First-principles data

| compound | space group | theory | E_form [eV per atom] |
|---|---|---|---|
| Rb4SeS5 | #26 | r²SCAN+rVV10 | -0.98 |
| olivine LiFeAsO4 | Pnma | r²SCAN+U | -1.79 |
| ZrVIr | #38 | r2SCAN | -0.68 |
| CaZn7Co15GaS32 | #160 | r2SCAN | -0.67 |
| YAgZnF6 | #143 | r2SCAN | -3.06 |
| Ta5Sn2C4 | #166 | r2SCAN | -0.45 |
| Bi4SeS2 | #166 | r²SCAN+rVV10 | -0.28 |
| BaTmCuS3 | #62 | r2SCAN | -1.95 |
| Bi2HgO4 | #14 | r²SCAN+rVV10 | -1.04 |
| Na2CuP | Pnma | r2SCAN | -0.41 |
| SbB4As3O16 | I-4 | r²SCAN0 | -1.83 |
| YZr4N6 | #63 | r2SCAN | -1.92 |
| Li2CuAs | #216 | r²SCAN+rVV10 | -0.54 |
| HfTi2TaNbC5 | #8 | r2SCAN | -0.90 |
| MoNiPt | #59 | r2SCAN | -0.20 |
| ZrGa2Ge | #63 | r2SCAN | -0.46 |
| LuHfN2 | Fd-3m | r2SCAN | -2.03 |
| Ba3CaAs2F2 | #4 | HSE06+D3 | -2.37 |
| AgVMoO5(TeO3) | P-1 | r2SCAN | -1.69 |
| SrCa2GeS4 | #156 | r2SCAN | -1.90 |
| HfMn26Co27 | Pm-3m | r2SCAN | -0.13 |
| Cs2Ba2Te3 | #199 | r²SCAN+rVV10 | -1.69 |
| RbY7Te20 | #2 | r²SCAN+rVV10 | -1.15 |
| MnPt4 | #10 | r2SCAN | -0.37 |